First-principles data

compound & system & functional & remark & bulk energy of the parent phase with respect to monoclinic P21/c bulk [meV per cation] \\
\hline
freestanding ZrO2 membrane with (100) faces and 4 cation layers, derived from the centrosymmetric Pbcn polymorph & indices defined for lattice constants 5.0, 5.6, 5.2 Å, nothing adsorbed & HSE06 on r²SCAN+rVV10 geometries & not checked against measurements & 112.1 \\
T-phase (P42/nmc) HfO2 (110) film with 6 layers of metal ions and vacuum on both sides & planes indexed using lattice constants 3.6, 3.6, 5.2 Å, after adsorption of 2 HCl on each face of the 26 Å² cell & PBEsol on r²SCAN+rVV10 geometries & not checked against measurements & 134.8 \\
isolated slab with 5 metal-atom layers built from bulk ferroelectric Pca21 Hf0.5Zr0.5O2 in the (111) orientation & Ps along c, interleaved Hf and Zr atomic layers, double-sided H2O adsorption, 2 per side per 45 Å² cell & one-shot HSE06 on r²SCAN+rVV10 orbitals and geometries & not checked against measurements & 66.1 \\